DFT results

Calculations on a-(ZrO2)0.67(WO3)0.33 with r²SCAN+rVV10 (remark: a learned potential made the glass) yield a dens. of 5.805 g/cm^3, an elastic modulus of 94.9 GPa, an average cation coordination of 6.03, a bond length (mean) of 2.050 Å and a formation energy per atom of -3.09 eV per atom.
With r²SCAN+rVV10, we obtain for a-Sb15Te10Se75 (remark: a learned potential made the glass) a dens. of 4.825 g/cm^3, an elastic modulus of 15.6 GPa, a bond length (mean) of 2.537 Å and a formation energy per atom of 0.00385 eV per atom.
With r²SCAN, we obtain for Fe65Ta19B16 metallic glass (remark: a learned potential made the glass) a dens. of 10.11 g/cm^3, a mean coordination number ⟨r⟩ of 12.2, a bond length (mean) of 2.575 Å and a formation energy per atom of 0.0363 eV per atom.
Calculations on a-Ge44Te22Se34 with r²SCAN+rVV10 (remark: a learned potential made the glass) yield a dens. of 4.976 g/cm^3, an elastic modulus of 26.1 GPa, a mean coordination number ⟨r⟩ of 2.86, a bond length (mean) of 2.539 Å and a formation energy per atom of -0.0727 eV per atom.